transition-state theory on rev-vdW-DF2//r2SCAN+rVV10 run on H-covered Si(001)-(2×1) with unrebonded SB step edges, apart from the reacting sites, reaction SiCl4(g) → SiCl3* + Cl* (dissociative adsorption) at two neighbouring atoms of a step's edge (bare Si and bare Si), lateral cell area of 4.73 nm² (remark: r2SCAN+rVV10 missed its lab check on barriers; a spin crossing wasn't calculated) finished: common logarithm of the rate constant in s⁻¹ for the adsorbed reactant to cross the barrier at 800 °C = 9.4, common logarithm of the rate constant in s⁻¹ for the adsorbed reactant to cross the barrier at 1000 °C = 9.9